First-principles data

formula, symmetry, functional, remark, ω_max(Γ) [cm-1]
PdAu3Sn6, "P3m1, #156", PET-OMat-S (machine-learned potential), without LO-TO splitting, 152